{"compound": "Sc3AsSe2", "space_group": "Immm", "system": "(001) surface, ending in Se over Sc", "method": "DFT (r2SCAN)", "change in distance of the outermost Se atoms from the slab midplane on relaxation [Å]": 0.08}
{"compound": "Er3CoSi3", "space_group": "C2/m", "system": "(010) surface, ending in Er3CoSi3 over Er3CoSi3", "method": "DFT (r2SCAN)", "change in distance of the outermost Er atoms from the slab midplane on relaxation [Å]": 0.00, "change in distance of the outermost Si atoms from the slab midplane on relaxation [Å]": -0.01, "change in distance of the outermost Co atoms from the slab midplane on relaxation [Å]": -0.23}
{"compound": "rhombohedral BaBiO₃", "system": "(0001) face, half a layer of Bi termination above BaO₃", "method": "DFT (r2SCAN)", "change in distance of the outermost Bi atoms from the slab midplane on relaxation [Å]": -0.12}
{"compound": "VB₃", "space_group": "No. 12", "system": "(1 1 1) face, B termination above B and V", "method": "DFT (r2SCAN)", "change in distance of the outermost B atoms from the slab midplane on relaxation [Å]": -0.19}
{"compound": "Y6AuS5", "space_group": "C2/m", "system": "(10-1) surface, ending in Y6AuS5 over Y6AuS5", "method": "DFT (r2SCAN)", "change in distance of the outermost Y atoms from the slab midplane on relaxation [Å]": -0.14, "change in distance of the outermost S atoms from the slab midplane on relaxation [Å]": 0.10, "change in distance of the outermost Au atoms from the slab midplane on relaxation [Å]": 0.11}
{"compound": "PuGa2", "space_group": "P6/mmm", "system": "(10-10) surface, ending in half a plane of Pu over Ga", "method": "DFT (r2SCAN)", "change in distance of the outermost Pu atoms from the slab midplane on relaxation [Å]": -0.11}
{"compound": "Ba₄Cu₂O₇", "space_group": "No. 14", "system": "(1 0 -1) face, Ba termination above O, O and CuO", "method": "DFT (r2SCAN)", "change in distance of the outermost Ba atoms from the slab midplane on relaxation [Å]": -0.03}
{"compound": "BaMg₂Ag₄", "space_group": "No. 139", "system": "(1 0 0) face, 2 Ag termination above BaMg₂", "method": "DFT (r2SCAN)", "change in distance of the outermost Ag atoms from the slab midplane on relaxation [Å]": -0.15}
{"compound": "ZnNi₂O₃(O₂)", "space_group": "No. 12", "system": "(2 0 -1) face, O termination above Ni", "method": "DFT (r2SCAN)", "change in distance of the outermost O atoms from the slab midplane on relaxation [Å]": -0.05}
{"compound": "rock-salt GeTe", "system": "(1 1 0) face, half a layer of GeTe termination above GeTe", "method": "r2SCAN+rVV10", "change in distance of the outermost Ge atoms from the slab midplane on relaxation [Å]": -0.32, "change in distance of the outermost Te atoms from the slab midplane on relaxation [Å]": 0.04}
{"compound": "In₃AlO₆", "space_group": "No. 148", "system": "(21-34) face, In₂O₃ termination above In₂Al₂O₆", "method": "DFT (r2SCAN)", "change in distance of the outermost O atoms from the slab midplane on relaxation [Å]": 0.00, "change in distance of the outermost In atoms from the slab midplane on relaxation [Å]": -0.31}